Calculated properties

- monoclinic Sr3Pt2Ge4 [C2/m, no. 12]: DFT-r2SCAN per-atom electron population of the occupied Pt(5d) states 9.1, centre of gravity of the occupied Pt 5d states with respect to the Fermi energy -3.68 eV, per-atom electron population of the occupied Ge(4s) states 1.6, centre of gravity of the occupied Ge 4s states with respect to the Fermi energy -8.58 eV, per-atom electron population of the occupied Ge(4p) states 3.2, centre of gravity of the occupied Ge 4p states with respect to the Fermi energy -2.81 eV
- Gd2W4O15 [P21/c]: DFT-r2SCAN E(VB) − E(VB−1) in the spin channel of the valence-band maximum 0.00 eV
- monoclinic Ca2ZnMoO6 [P2_1/c, no. 14]: DFT-r2SCAN B0 155 GPa
- rhombohedral LaYS2 [R3m, no. 160]: DFT-r2SCAN E_f -2.30 eV/atom
- kotoite-type Mn3(BO3)2: r²SCAN+U C11 252 GPa, C12 100 GPa, C13 95.1 GPa, C22 199 GPa, C23 74.0 GPa, C33 219 GPa
- CaLaMgAg [P4mm]: DFT-r2SCAN plasma energy ħω_p 3.45 eV, square root of the mean-square Fermi velocity 4.26 ×10⁵ m/s, electrical resistivity times electron MFP 19.1 ×10⁻¹⁶ Ω m², ωp,min 2.49 eV, ωp,max 3.84 eV, best-axis ρλ 15.2 ×10⁻¹⁶ Ω m²
- V4O7F5 [P1]: r²SCAN+U mh* (13° from a) 17 m₀
- tetragonal Ba4GeSb4 [P4_2/nmc, no. 137]: r²SCAN+rVV10 theoretical band gap Eg 0.06 eV
- monoclinic Ag2RhF6 [P2_1/c, no. 14]: DFT-r2SCAN plasma energy ħω_p 0.69 eV, square root of the mean-square Fermi velocity 0.86 ×10⁵ m/s, electrical resistivity times electron MFP 93.8 ×10⁻¹⁶ Ω m², ωp,min 0.61 eV, ωp,max 0.84 eV, best-axis ρλ 71.6 ×10⁻¹⁶ Ω m²
- trigonal LiPbCeBr6 [P-31c, no. 163]: r²SCAN+U magnetization 0.039 T
- monoclinic Mg8Ni2Pd [C2/m, no. 12]: DFT-r2SCAN wavelength at the reflectance minimum 700 nm, reflectance at the dip 61 %
- hexagonal Am2O3: DFT-r2SCAN E_f -3.19 eV/atom [observed: Am2O3 (phase not stated): formation enthalpy -1692 kJ/mol]
- orthorhombic SrPd5As3 [Cmcm, no. 63]: DFT-r2SCAN optical dielectric constant (real part, 633 nm) -5.0, imaginary part of the dielectric function at 633 nm 17
- trigonal Cs3TlMn2Br8 [P-3m1, no. 164]: DFT-HSE06 largest magnitude of the magnetisation integrated over one Mn-centred atomic sphere 4.37 μB
- orthorhombic MgIr2Ga3 [Cmmm, no. 65]: DFT-r2SCAN plasma energy ħω_p 6.09 eV, square root of the mean-square Fermi velocity 9.91 ×10⁵ m/s, electrical resistivity times electron MFP 13.8 ×10⁻¹⁶ Ω m², ωp,min 5.48 eV, ωp,max 6.90 eV, best-axis ρλ 12.6 ×10⁻¹⁶ Ω m²
- CoPuF6 [R-3]: r²SCAN+U Co spin moment magnitude (with SOC) 2.65 μB, Pu spin moment magnitude (with SOC) 3.34 μB, spin contribution to the total magnetic moment with SOC 0.84 μB per formula unit